First-principles data

We ran r2SCAN on a substitutional Ag impurity at the Mn site (Ag_{Mn}) in Ni3Pd3FeMn (space group P4mm) (site fraction 1/4) and found that its density of states within about 0.4 eV of the Fermi level is 0.601 states/eV per atom, its spin polarisation near the Fermi level is -49.91 %, its net spin moment of the cell is 36.22 μB and its largest spin moment on one atom is 3.956 μB.
When Si2CGe (space group Cm) is calculated with r²SCAN+D3(BJ)+SOC, the density of states within about 0.4 eV of the Fermi level is 0.146 states/eV per atom.
When a freestanding sheet of Ta2ZrHfSe8 is calculated with HSE12s, the density of states within about 0.4 eV of the Fermi level is 0.336 states/eV per atom.
When Nb5Se4 (space group I4/m) is calculated with r2SCAN, the density of states within about 0.4 eV of the Fermi level is 0.521 states/eV per atom.